We ran hybrid DFT (HSE06) on a complex of a substitutional Mg impurity at the Si site and a substitutional Cl impurity at the C site (Mg_Si–Cl_C) in 4H-SiC (4H polytype, charge 0, spin 1/2, on the hexagonal site of C and the quasi-cubic site of Si, about C1 symmetry, nucleus: C with 4 Si at 1.83 to 1.90 Å, 1.83 Å from the atom with the most spin, the higher in isotropic coupling's size of 2 such) and found that its smallest-magnitude principal value of the ¹³C hyperfine tensor is 25.7 MHz, its intermediate-magnitude principal value of the ¹³C hyperfine tensor is 25.9 MHz, its principal ¹³C hyperfine coupling constant of largest magnitude is 32.4 MHz and its core polarisation term of the ¹³C isotropic HFCC is -0.41 MHz. We ran hybrid DFT (HSE06) on a Sn-vacancy complex (Vac_C–Sn_C) in cubic diamond (C) (charge -1, spin 1/2, about C2h symmetry, nucleus: C with 3 C at 1.51 to 1.52 Å and 1 Sn at 2.09 Å, with the most spin, mean of 4 alike) and found that its smallest-magnitude principal value of the ¹³C hyperfine tensor is 46.6 MHz, its intermediate-magnitude principal value of the ¹³C hyperfine tensor is 46.9 MHz, its principal ¹³C hyperfine coupling constant of largest magnitude is 116 MHz and its core polarisation term of the ¹³C isotropic HFCC is -26.5 MHz.